First-principles data

[GGA-PBEsol] bare Si(100), with buckled dimers (p(2×2)), band of the symmetric C-H stretch of CH3 bonded to Si (3 modes per cell) at the reacting site after the step SiMe3(NMe2) → SiMe3* + NMe2*, 1.2 nm² cell (remark: not checked against measurements; the product may have lower forms; rough, from few k-points): infrared intensity (per cell, summed over both in-plane directions) = 28 km/mol
[r²SCAN+rVV10//rev-vdW-DF2] the reaction SiClF* → SiF* + Cl* on Si-terminated tetragonal WSi2(112) (remark: not checked against measurements; the surface itself rearranges): reaction energy (each species adsorbed separately) = -0.21 eV
[DD-r²SCAN] wurtzite GaN (P63mc), Be on Ga's site, in its lowest form at each charge (remark: not checked against measurements): transition level above valence band (0/-1) = 0.67 eV, pressure coefficient of the transition level's height above the valence band (0/-1) = -22 meV/GPa, pressure coefficient of the transition level's depth below the conduction band (0/-1) = 59 meV/GPa; vs expt.: GaN (P63mc): defect level above the valence band 250 meV (for Be, acceptor)
[ωB97M-V//ωB97X-D3(BJ)] the gas-phase dissociative ionization e⁻ + FeOBr → FeBr⁺ + O + 2 e⁻ (remark: not checked against measurements; unsure, as CCSD(T) disagrees): thermochemical threshold energy at 0 K = 12.17 eV
[r²SCAN+rVV10] SiH2Cl2 on clean W(110), coverage 0.88 per nm², reacted: split into SiH2 (on W) and 2 × Cl (on W), 2 Si-Cl bonds opened (remark: this method missed its lab check; other products may be lower): reactive adsorption energy from the gas (negative if exothermic) = -4.76 eV
[HSE06-D3(BJ) on r²SCAN+rVV10 geometries] a 5-layer stack of MoS2 in AbA BcB CaC AbA BaB stacking, sites lettered from the bottom, anions in capitals (remark: not checked against measurements): electrostatic potential step (vacuum above minus below) = -154.6 mV, out-of-plane 2D polarization (positive upward) = -1.369 pC/m
[r²SCAN+rVV10] fluorine adatom defect on an unsupported β-phase antimonene monolayer (remark: not checked against measurements): binding energy of the free neutral atom to the sheet (positive if bound) = 3.12 eV
[HSE06 on r²SCAN+rVV10 geometries] non-polar orthorhombic (Pbcn) HfO2 with B on 6.25% of the cation sites and compensating vacancies on 1.56% of the O sites, stress-free, one quasi-random Hf30B2O63 cell (remark: not checked against measurements): calculated band gap (counting any defect levels) = 5.64 eV
[B2GP-PLYP-D3(BJ)//ωB97X-D3(BJ)] dissociative electron ionization of gaseous Ag(allyl) to Ag⁺, an allyl radical and 2 electrons (remark: not checked against measurements): thermochemical threshold energy at 0 K = 8.85 eV
[ωB97M(2)//PBE0-D3(BJ)] gas-phase reaction [Be(OtBu)2]2 → 2 Be(OtBu)2 (remark: not checked against measurements): dissociation enthalpy at 298 K = 224.3 kJ/mol
[r²SCAN] substitutional Zn on Si sites at the (110) twin boundary of MnP-type NiSi, one solute atom per 0.68 nm² (remark: not checked against measurements): segregation energy from a substitutional site in bulk NiSi (negative if bound) (most stable site) = -0.35 eV
[r²SCAN] F segregated at the Σ5 (310)[001] symmetric tilt grain boundary in fcc Ir, most stable interstitial site, one solute atom per 0.94 nm² (remark: this method missed its lab check): segregation energy from a substitutional site in bulk Ir (negative if bound) = -0.74 eV
[LAK on r²SCAN geometries] F-43m GaAs containing 6.9×10²⁰ cm⁻³ of Si_As defects (3.12% of As sites), periodic array of neutral dopants, at the undoped r2SCAN lattice, no spin-orbit coupling (remark: not checked against measurements): Fermi level below the valence band edge (undoped host with as many holes in jellium) = 0.221 eV
[DFT-LDA] antipolar orthorhombic (Pbca) HfO2, clamped to the polar phase's (011) plane at 0% biaxial strain, in its own lowest orientation (remark: not checked against measurements): shortest edge of the pseudocubic cell = 4.951 Å, middle edge of the pseudocubic cell = 5.004 Å, longest edge of the pseudocubic cell = 5.182 Å
[HSE06 on r²SCAN geometries] amorphous In-Ga-Zn-O (In:Ga:Zn = 1:2:1), O atom (neighbours Zn at 1.99 Å (which has 5 O), In at 2.07 Å (5 O), In at 2.10 Å (6 O); 3.23 Å from the defect) at an O vacancy (charge +1; the missing O was bonded to 1 In and 2 Ga; nearest metals Ga at 1.7 Å, In at 2.0 Å, Ga at 2.4 Å, Zn at 2.7 Å and Ga at 3.6 Å) (remark: a learned potential made the glass; this form is never the stable one in HSE06): net s spin on the atom (in its PAW sphere) = 0.003 electrons, net p spin on the atom (in its PAW sphere) = 0.043 electrons
[LAK ΔSCF on r²SCAN geometries] amorphous In-Ga-Zn-O (In:Ga:Zn = 5:1:3), In atom (neighbours O at 2.06, 2.15, 2.18, 2.20 and 2.23 Å; nearest metal Zn at 2.95 Å; 3.83 Å from the defect) at interstitial H (charge +1; as a hydroxyl; nearest metals Zn at 2.3 Å, In at 2.6 Å, In at 2.7 Å, In at 2.8 Å and In at 2.9 Å) (remark: not checked against measurements; a learned potential made the glass; without the cell's charged background, about 0.2 eV higher per unit of positive charge): core-level In 3d binding-energy shift (relative to its element's mean in the defect-free film) = -0.12 eV